AlN (Pbam, No. 55); a fit to the RPA's screening (on r²SCAN's bands); inverse range of the screening 1.38 Å⁻¹
Ag3SbS3 (P21/c); a fit to the RPA's screening (on r²SCAN's bands); inverse range of the screening 1.29 Å⁻¹
SrMgH4 (Cmc21); a fit to the RPA's screening (on r²SCAN's bands); inverse range of the screening 1.21 Å⁻¹
BeLu₂O₄ (Pnma, No. 62); a fit to the RPA's screening (on r²SCAN's bands); inverse range of the screening 1.44 Å⁻¹
tetragonal Al₂S₃; a fit to the RPA's screening (on r²SCAN's bands); inverse range of the screening 1.28 Å⁻¹
Br₅H₄In₄N (P4̄, No. 81); a fit to the RPA's screening (on r²SCAN's bands); inverse range of the screening 1.15 Å⁻¹
ordered Ge₀.₇₅Si₀.₂₅O₂ (Immm, No. 71); a fit to the RPA's screening (on r²SCAN's bands); inverse range of the screening 1.54 Å⁻¹
S₂TlY (R3̄m, No. 166); a fit to the RPA's screening (on r²SCAN's bands); inverse range of the screening 1.24 Å⁻¹
ScWN3 (R3c); a fit to the RPA's screening (on r²SCAN's bands); inverse range of the screening 1.45 Å⁻¹
AlBe₂F₇ (P312, No. 149); a fit to the RPA's screening (on r²SCAN's bands); inverse range of the screening 1.48 Å⁻¹
BeTe₃Zn₂ (Cmc2₁, No. 36); a fit to the RPA's screening (on r²SCAN's bands); inverse range of the screening 1.19 Å⁻¹
BeO₃Si (Ibam, No. 72); a fit to the RPA's screening (on r²SCAN's bands); inverse range of the screening 1.42 Å⁻¹